We ran WC on BiSbSe$_{6}$Sn$_{2}$ (R3) (remark: doubtful: it includes the strain energy of another functional's geometry) and found that its ΔH$_{mix}$ relative to SnBiSe$_{3}$ (R$\bar{3}$) and SnSbSe$_{3}$ (R$\bar{3}$) is -2.160 meV/atom.